Computed values

PBEsol predicts that NbTi$_4$N$_5$ in I4/mmm, #139 (remark: doubtful) has a DOS within ~0.2 eV of E$_F$ of 0.413 states/eV per atom.